Calculations on the (10-10) face of MgY2Rh3 in P-3m1, No. 164 (slab thickness = 12.1 Å) with DFT (r2SCAN) yield a surface energy γ of 1.6 J/m2.
With DFT (LDA), we obtain for the (100) face of RhNiCu2 in I-4m2, No. 119 (slab thickness = 5.5 Å) a net magnetic moment μ of 0.2 μ_B/atom.
Calculations on Mo2CoNiSi2 in R3m with DFT-PBEsol yield a density of electronic states g(E) within roughly 0.4 eV on either side of the Fermi level of 1.064 states/eV per atom.
Calculations on the (001) surface of Ta2WO6 in P42/mnm (12.7 Å film) with DFT-PBEsol yield a workfunction of 3.6 eV.
Calculations on the (010) surface of Li2NbO3 in C2/m (8.8 Å film) with DFT-PBEsol yield a theoretical Eg of 1.1 eV.
With DFT (r2SCAN), we obtain for Ba2CaTaO6 in C2/m, No. 12 a density of electronic states g(E) within roughly 0.2 eV on either side of the Fermi level of 0.941 states/eV per atom.
Calculations on the point defect K_{Ba} in BaYMnS4 in P2_1/m, No. 11 (1 out of 4) with hybrid DFT (HSE06) yield a density of electronic states g(E) within roughly 0.4 eV on either side of the Fermi level of 0.144 states/eV per atom, a spin polarization around the Fermi energy of 99.09 %, a total magnetization of the cell of 15 μ_B and a highest spin magnetic moment among all atomic sites of 3.591 μ_B.
Calculations on a two-dimensional (2D) nanosheet of Mg2MnCl6 with DFT (LDA) yield an ionization potential (IP) of 6.5 eV.